bare amorphous InGaZnO4, surface Zn atom (bonded to 3 O, and to O of the adsorbate; 2.7 Å below the adsorbate-free surface's top heavy atom) beside intact adsorbed H2O2, coverage 0.86 per nm²
functional: PBEsol ΔSCF on r2SCAN+rVV10 geometries
remark: its lab check passed, but had no case like this; one small patch, and a learned potential made the glass; its calibration, in a metal, may not carry over; at best metastable, as a reacted form is lower
Zn 2p3/2 core-electron binding energy (CEBE) from the adsorbate-free substrate's vacuum level on a scale anchored to one measured line: 1027.14 eV